Formula & Space group & System & expt. & Functional & Remark & Result \\
\hline
WMoSi$_{4}$ & - & (100)-oriented film, thickness ≈ 8 Å, indexed as {001} in the underlying tetragonal cell & - & LDA+SOC & - & work function 4.62 eV \\
LiAlSi & P4/nmm, no. 129 & (001)-oriented surface, 13.2 Å thick film & - & PBEsol & - & surface energy γ 0.42 J/m2 \\
HfNbC$_{2}$ & P$\bar{6}$m2, no. 187 & (11$\bar{2}$0)-oriented surface, 8.0 Å thick film & - & PBE & - & surface energy γ 3.30 J/m2 \\
orthorhombic Co$_{2}$C & Pnnm, no. 58 & $\mathrm{N_{C}}$, doped with 25% nitrogen and biaxially strained by +3.6% in the (001) plane & - & r2SCAN & doubtful & density of states within about 0.4 eV of the Fermi energy 0.932 states/eV per atom \\
WMoS$_{2}$Te$_{2}$ & P$\bar{6}$m2, no. 187 & $\mathrm{Re_{Mo}}$, at a (0001) biaxial strain of -1.6% (ordered structure's axes), site fraction 1/4 & - & rVV10 & - & lattice parameter a 3.344 Å; lattice constant c 13.39 Å; mean dopant–neighbour distance over the 6 closest atoms 2.435 Å; atomic volume change ΔΩ/Ω$_{0}$ -0.313 % \\
tetragonal ZrO$_{2}$ & - & neutral $\mathrm{Zr_{i}}$, Zr-rich environment, 24 atoms per supercell & - & PBEsol & doubtful & ΔE$_{f}$ 2.59 eV \\
CaCu5-type LaCu$_{5}$ & - & - & band gap = 0 eV (Haucke compound, a metal, no gap) & optB86b-vdW & - & calculated E$_{g}$ 0.00 eV \\
KFe$_{2}$As$_{2}$ & I4/mmm, no. 139 & $\mathrm{Pt_{Fe}}$, 1/10 substitution & - & PBEsol & doubtful & net spin magnetic moment per cell 2.527 Bohr magnetons \\
LaY$_{3}$Se$_{4}$ & Pm$\bar{3}$m, no. 221 & - & - & LDA & - & density of states within about 0.4 eV of the Fermi energy 0.496 states/eV per atom; G$_{Hill}$ 34.93 GPa; polycrystalline Young's modulus (Hill) 92.81 GPa; stiffness matrix element C11 231.3 GPa; stiffness matrix element C12 19.79 GPa; stiffness matrix element C44 12.87 GPa \\
O2-lithium cobalt oxide & - & (11-20)-oriented surface, thickness t = 4.2 Å & - & PBEsol & - & mean nearest-neighbour (NN) spacing 1.826 Å; vertical distance between the film's topmost and bottommost nuclei 2.700 Å; shortest interatomic distance 1.765 Å \\
Si$_{2}$CGe & P3m1, no. 156 & $\mathrm{P_{C}}$ (site 3 of 4), 1/12 substitution & - & PET-MAD-S 1.6 (machine-learned potential) & - & ΔE$_{sub}$ -0.49 eV \\
TiC & P6$_{3}$/mmc, no. 194 & neutral $\mathrm{V_{Ti}}$, C-rich environment, 32 atoms per supercell & - & PBE & doubtful: it includes the strain energy of another functional's geometry & ΔE$_{f}$ 7.01 eV \\